Simulation summary

We ran HSE06+D3 on C₁₀H₁₈ [P2₁/c] (pressurized to 0.5 GPa) and found that its calculated E_gap is 7.6 eV.
We ran HSE06 on CrB-type ScSi [Cmcm] (at 2 GPa) and found that its calculated E_gap is 0.0 eV. Measurements on ScSi (Cmcm) at ambient pressure find a band gap of 0 eV (metallic, no gap).
When Al₃Mn₄Ti₂ [P3̄m1] is calculated with PBEsol, the calculated E_gap is 0.0 eV.
When C4H4GaI3N2 [P-1] (-2.4% biaxial strain in the (010) plane) is calculated with HISS+SOC, the calculated E_gap is 3.5 eV.
When CuGaSTe [Cc] (under biaxial strain of +1% in the (001) plane) is calculated with HSE06, the calculated E_gap is 1.7 eV.
We ran HSE06 on Zr4LiC2Bi [P-6m2] and found that its calculated E_gap is 0.0 eV.
When Al2BN2Sb [P3m1] is calculated with HSEsol, the calculated E_gap is 0.0 eV.
When AuK₂ [P6/mmm] is calculated with HSE06, the calculated E_gap is 0.0 eV.
We ran HSE03 on Ag₄Ba₂InPb₃ [P4̄m2] and found that its calculated E_gap is 0.0 eV.
We ran r²SCAN on Ag₂O₂Pd [Immm] and found that its calculated E_gap is 0.2 eV.
We ran r²SCAN on BaSrZn2Sn2 [P-3m1] and found that its calculated E_gap is 0.0 eV.
We ran PBEsol on Zr6C2O [P42/mnm] and found that its calculated E_gap is 0.0 eV.
We ran MS-B86bl on Mo₃Sb [Pm3̄n] (under biaxial strain of +2% in the (001) plane) and found that its calculated E_gap is 0.0 eV.
When SSe₃SiSn₂ [Cc] is calculated with Hartree-Fock, the calculated E_gap is 6.5 eV.
We ran PBEsol+DMFT on Pd4CdAg2 [Immm] and found that its calculated E_gap is 0.0 eV.
When AgNiTi₄ [P4/mmm] (under biaxial strain of +2% in the (110) plane) is calculated with HSEsol, the calculated E_gap is 0.0 eV.